First-principles data

Calculations on an O atom (bonded to 1 In and 2 Ga; 2.39 Å from the defect) at an O vacancy (charge 0; the missing O was bonded to 1 In and 2 Ga; nearest metals Ga at 1.5 Å, In at 1.8 Å, Ga at 2.3 Å, Ga at 3.2 Å and Ga at 3.4 Å) in amorphous indium gallium oxide with an atomic In:Ga ratio of 1:5 with HSE06 on r2SCAN geometries (remark: such values missed their lab check; a learned potential made the glass) yield a NQCC C_Q for ¹⁷O of 5.74 MHz.
With r2SCAN+rVV10, we obtain for a surface Al atom (bonded to 3 N; 1.8 Å below the adsorbate-free surface's top heavy atom) beside intact adsorbed EtSH on AlN(0001) with 75% F coverage relative to the top-layer Al sites (surface coverage 1.00 nm⁻²) (remark: the slab has an unscreened polarization field; a bond of the surface opens) a smallest bonded Al–N distance of 1.85 Å and a longest Al–N bond length of 1.86 Å.
Calculations on an O vacancy near the interface of HfO2 on Si(001) (2.7 Å into the amorphous HfO2 from interface 1, the upper (001) face of Si against HfO2, total charge +1, reaction: H in the O vacancy → the vacancy + H on a nearby anion) with HISS + transition-state theory with a kT/h prefactor (remark: one path at one site in one model; not checked against measurements) yield a log10 kf (kf in s⁻¹, ZPE-corrected) at 125 °C of -23.0, a log10 kf (kf in s⁻¹, ZPE-corrected) at 400 °C of -8.1, a zero-point-corrected log10 of the reverse reaction rate in s⁻¹ at 125 °C of 1.4 and a zero-point-corrected log10 of the reverse reaction rate in s⁻¹ at 400 °C of 6.3.
Calculations on a Co atom occupying an Al lattice site (Co_{Al}) in alpha-Al₂O₃ (R-3c) (charge +1, spin 1/2, about C3 symmetry, nucleus: Co with 6 O at 1.86 to 1.90 Å, part of the defect and with the most spin) with r2SCAN on HSE06 geometries yield a Voronoi spin population of the atom of 0.888 electrons.
With GGA-PBEsol, we obtain for Ir self-diffusion along the coincidence interface of Ir(111) with β-Si3N4(0001) (25:3 coincidence cell, rotation angle 30°, Si₃N₄ strained by 3.2% and 3.2%) (remark: the same calculation in r2SCAN missed its lab check; an idealized interface) a Q along [-101] (formation + migration) of 3.00 eV, a Q along [1-21] (formation + migration) of 3.00 eV and an activation energy in the easiest direction minus the bulk value of -1.71 eV.
Calculations on the band of the bend of SiH bonded to Ge and two Si (mixed with the bend of SiH bonded to three Si; 3 modes per cell) beside the reacting site before the step SiH2Cl2(g) → SiHCl2* + H* (at two bonded surface atoms (bare Ge and bare Ge)) on Si(110) with adsorbed H covering the rest of the surface (simulation cell of 1.3 nm²) with r2SCAN+rVV10 yield a mean harmonic wavenumber weighted by IR intensity of 629 1/cm and a ν̃_harm with H replaced by ²H of 471 1/cm.
With LDA + Kubo-Greenwood on PBEsol geometries, we obtain for amorphous solid Ru₂₄W₃₆N₄₀ (prepared by melt quenching, static atoms) (remark: the same calculation in r2SCAN missed its lab check on glasses; a learned potential made the glass) a residual resistivity ρ0 of 223 μΩ-cm.
Calculations on the etch reaction LaCl3(s) + 3 C2H6(g) → La(C2H5)3(g) + 3 HCl(g) of crystalline LaCl₃ (P63/m) with HSE06-D3(BJ)//r2SCAN+rVV10 (remark: only r2SCAN+rVV10 has a lab check's verdict) yield a net reaction energy per atom removed of 11.74 eV.
Calculations on a C atom (bonded to 3 H and N; one of 2 alike) of intact adsorbed SiMe3(NMe2) on bare β-Si3N4(10-10) (coverage 0.76 per nm²) with HSE06 ΔSCF on r2SCAN+rVV10 geometries (remark: not checked against measurements; a bond of the surface opens) yield a shift in carbon 1s binding energy from its value for C bonded to 3 H and one N in N,N-dimethyltrimethylsilylamine vapour of 1.12 eV.
Calculations on interstitial H in amorphous In-Ga-Mg-O with an In:Ga:Mg atomic ratio of 1:1:1 (mean over samples, EF = Ec, versus ½H₂) with r²SCAN (remark: a learned potential made the glass; the activation energy is too high, to judge by measurements on In-Ga-Zn oxides) yield a sum of the lowest formation energy and the long-range migration barrier, charge +1 of 0.56 eV.
With DD-PBE0, we obtain for oxygen vacancy (V_O) in amorphous gallium zinc oxide with Ga:Zn = 1:5 (realization no. 6 of the 150-atom cell) (remark: a learned potential made the glass; not checked against measurements; corrected for the glass's own relaxation) a percolation barrier for migration, referenced to the deepest site, charge +2 of 1.65 eV.
Calculations on the reaction Si-H + H2 → Si-H + H2 of one molecule with one Si-H bond in silicon-rich hydrogenated amorphous silicon nitride (SiN:H) with 13% H (modelled as Si52N56H16) (at one 1.49 Å bond picked for a low transition state, with the attacked Si bonded to 1 H, 2 N and 1 Si, and the leaving H to 1 Si) with r2SCAN+rVV10 (remark: the glass is a bond-switching model) yield a ZPE correction to the energy of the unreacted molecule next to the bond (relative to the free gas and bare glass) of 0.05 eV.
With HSE, we obtain for Pt adatom on free-standing monolayer GaS (remark: not checked against measurements) a binding energy of the free neutral atom to the sheet (positive if bound) of 2.98 eV.
Calculations on an N atom (bonded to 2 Si at 1.68 to 1.73 Å with an angle of 121°; 0.0 Å from the defect's centre; 4.4 Å into the amorphous Si3N4 from the interface) at an N dangling bond (backed by two Si) (charge 0; spin moment 1 μB; 4.4 Å into the amorphous Si3N4 from the interface) in a stack of SiO₂/Si₃N₄ with HSE (remark: one small model of the interface) yield an IAO partial charge on N in the ground state of -0.79 e.
Calculations on the reaction O-Si(SiCl3)Cl2* + NH3 → O-SiCl2(NH2)* + SiHCl3 (co-reactant's ligand exchange; following O-H* + Si2Cl6 → O-Si(SiCl3)Cl2* + HCl; the grafted Si is bonded to one O of the surface; SiCl3 = trichlorosilyl) on α-cristobalite SiO₂(101) with a single-silanol density of 4.9 nm⁻² (simulation cell of area 1.63 nm²) with r2SCAN+rVV10 yield a pre-reaction HOMO level of the slab relative to E_vac of -7.78 eV, a position of the initial slab's lowest empty electronic state relative to E_vac of -1.76 eV and a change in the slab's outward dipole per supercell on going from the initial surface to the saddle point of -0.09 e Å.
With RPBE ΔSCF on r2SCAN+rVV10 geometries, we obtain for a C atom (in C4O4W; bonded to O and W, and to 3 Ta of the surface; C-O 1.40 Å, C-W 2.26 Å, C-surface Ta 2.10 to 2.38 Å; one of 2 alike) of the adsorbed product of the step W(CO)5* → W(CO)4* + CO* (earlier: W(CO)6 dissociates at its bond to CO) on bare Ta(110) slab (surface coverage 0.81 nm⁻²) (remark: its lab check passed, but had no case like this; the product may have lower forms) a C 1s binding energy (referenced to the Fermi level, calibrated to one measured line) of 284.44 eV.